## AgCuHgSiTe4 [I-4]
HSE06 results
calculated E_gap: 0.67 eV